compound  symmetry  system  theory  result
Cs2Cu3Au3S4  P-1  (001) surface  r²SCAN+rVV10  ionization energy 3.2 eV
Sr₄C₂₆O₃(CO₃)  P321  -  r²SCAN+rVV10  formation energy -0.7 eV per atom
FeSi₁₆H₁₂  P1̄  -  HSE06 hybrid DFT  calculated least direct gap 2.43 eV
ScPd₄P₂  P4₂/mnm  -  r2SCAN meta-GGA  formation energy -0.8 eV per atom
Co₃IrPd₂  Amm2  -  r2SCAN meta-GGA  density 12.39 g/cm³; energy above competing phases 84 meV/atom; cohesive energy 4.85 eV/atom; states at Fermi level 0.47 per eV per atom
W₂Sb₂O₁₁  R32  -  r2SCAN meta-GGA  electronic permittivity by r2SCAN 3.50
AgMg₂AlTe₄  I4̄2m  -  r²SCAN+rVV10  density 4.53 g/cm³; energy above competing phases 6 meV/atom; cohesive energy 3.28 eV/atom
Sc₂NiSi₆ (010) surface  Cmmm  no spin  r2SCAN meta-GGA  surface energy 1.4 J/m²